DFT results

At the DFT-r2SCAN level, MgMn6Sn6 (P6/mmm) shows an E_form of -0.05 eV/atom. At the r2SCAN+rVV10 level, Ba1 Te8 Zr4 (#164) shows a net magnetization of 0.00 μB/atom. At the r2SCAN+rVV10 level, Au1 Se4 Y5 (#87) shows a shear modulus G of 45 GPa and a modulus of elasticity in tension of 113 GPa. According to DFT-r2SCAN, Co1 Fe1 Zr4 (#97) has an average interband ε2 from 800 to 2500 nm of 51.6, a ⟨σ_abs⟩/V over the 700–1350 nm band for a small sphere in H₂O of 3.7 μm² per μm³ and a ⟨σ_abs⟩/V over the 400–700 nm band for a small sphere in H₂O of 13.7 μm² per μm³. At the DFT-r2SCAN level, Ge1 Lu1 Pt1 (#62) shows a bulk modulus B of 141 GPa. At the DFT-r2SCAN level, Pb4 S5 Sn1 (#166) shows a net magnetization of 0.00 μB/atom. According to Boltzmann equation in r2SCAN, with Ga's mass set to 27, Al1 Ga1 Sb2 (#115) (temperature: 300, mass of: Ga, mass: 27.0) has a relative coherence contribution to the lattice thermal conductivity at room temperature (BTE, r2SCAN, one element's mass changed) of 0.08 %, a four-phonon contribution to the total scattering rate of heat-carrying phonons at room temperature with one element's mass modified (BTE, r2SCAN) of 22.8 %, a Λ50 at room temperature (phonon BTE, r2SCAN, mass of one element changed) of 252.9 nm, a r2SCAN phonon thermal conductivity in the a direction at room temperature from Boltzmann transport theory with one element's mass artificially altered of 49.71 W/(m K), a phonon thermal conductivity along the b axis at room temperature from r²SCAN Boltzmann transport calculations with the mass of one atomic species modified of 49.71 W/(m K) and a phonon thermal conductivity in the c direction at room temperature from the BTE with r2SCAN force constants and one element assigned a different mass of 46.95 W/(m K). According to HSE06+D3, I2 Sr2 Te1 (#166) has a calculated direct band gap of 4.08 eV, a theoretical density of 4.66 g/cm³ and an energy relative to competing phases of 19 meV atom⁻¹. According to G₀W₀@r2SCAN, Ba4ZrNb9O18 (I4/mmm) has a reduction in band dispersion at EF by G₀W₀ corrections to r²SCAN of -3 %, a r2SCAN+G0W0 occupied QP bandwidth of 8.99 eV and a quasiparticle residue ZF at the Fermi surface in G₀W₀ starting from r2SCAN of 0.655. At the DFT-r2SCAN level, MnIrSi (Pnma) shows a net magnetization of 0.00 μB/atom. At the DFT-r2SCAN level, Al2 O9 V4 (#165) shows an E_form of -2.85 eV/atom. At the phonons alone in r2SCAN, at 300 K level, Bi4 In4 K3 (#71) shows a mean free path of conduction electrons at room temperature with the r2SCAN meta-GGA of 5.2 nm. According to DFT-r2SCAN, Au1 Cs1 O2 (#63) has a theoretical density of 6.08 g/cm³, an energy relative to competing phases of -103 meV atom⁻¹ and a cohesive energy per atom of 3.31 eV/atom. According to DFT-r2SCAN, the (111) surface of Cu2ZnGeTe2S2 (C2) (remark: may be polar) has a γ_surf of 0.43 J/m^2. According to DFT-r2SCAN, Li1 Pt2 Sc2 (#71) has an average volume per atom of 17.7 A^3/atom. According to r2SCAN's bands fitted to HSE06's (with spin-orbit coupling), Mo1 Se1 Te1 (#164) has an energy gap Eg of the band structure used, at the HSE06+SOC level of 0.94 eV.